DFT results

hybrid DFT (HSE06) gives a complex of a S atom occupying a N lattice site and a Si atom occupying an Al lattice site in AlN (charge +1, spin 1/2, about Cs symmetry, nucleus: Al with 4 N at 1.88 to 1.94 Å, 2.65 Å from the atom with the most spin, mean of 2 alike) (remark: the isotropic part lacks core polarization) a smallest-magnitude principal component of A(²⁷Al) of -2.06 MHz, a ²⁷Al principal hyperfine constant Aii (middle in magnitude) of -18.2 MHz and a largest-magnitude principal component of A(²⁷Al) of -18.2 MHz.

hybrid DFT (HSE06) gives an Ir atom occupying an Al lattice site in corundum (Al₂O₃) (charge +3, spin 3/2, about C3 symmetry, nucleus: Al with 6 O at 1.78 to 2.12 Å, 2.92 Å from the atom with the most spin, mean of 3 alike) (remark: the isotropic part lacks core polarization) a smallest-magnitude principal component of A(²⁷Al) of 1.05 MHz, a ²⁷Al principal hyperfine constant Aii (middle in magnitude) of 1.24 MHz and a largest-magnitude principal component of A(²⁷Al) of 3.95 MHz.

hybrid DFT (HSE06) predicts that an Al atom occupying a B lattice site in h-BN (P6₃/mmc, No. 194) (at the measured lattice, charge -1, spin 1/2, about Cs symmetry, nucleus: Al with 3 N at 1.78 to 1.79 Å, part of the defect, 2.42 Å from the atom with the most spin) (remark: this charge is never the stable one; the isotropic part lacks core polarization) has a smallest-magnitude principal component of A(²⁷Al) of 345 MHz, a ²⁷Al principal hyperfine constant Aii (middle in magnitude) of 347 MHz and a largest-magnitude principal component of A(²⁷Al) of 432 MHz.

hybrid DFT (HSE06) predicts that Al on Zr's site next to W on Hf's site in HfZrO4 (Pc) (polar orthorhombic phase, Hf and Zr in alternate (001) planes, charge 0, spin 1/2, about C1 symmetry, nucleus: Al with 5 O at 1.81 to 2.06 Å, part of the defect, 3.86 Å from the atom with the most spin) (remark: the isotropic part lacks core polarization) has a smallest-magnitude principal component of A(²⁷Al) of -0.13 MHz, a ²⁷Al principal hyperfine constant Aii (middle in magnitude) of -0.16 MHz and a largest-magnitude principal component of A(²⁷Al) of 0.89 MHz.

hybrid DFT (HSE06) predicts that a complex of an Al atom occupying a Si lattice site and an O vacancy in O₄SiZr (I4₁/amd, No. 141) (charge 0, spin 1/2, about Cs symmetry, nucleus: Al with 3 O at 1.71 to 1.72 Å, part of the defect and with the most spin) (remark: the isotropic part lacks core polarization) has a smallest-magnitude principal component of A(²⁷Al) of 263 MHz, a ²⁷Al principal hyperfine constant Aii (middle in magnitude) of 264 MHz and a largest-magnitude principal component of A(²⁷Al) of 339 MHz.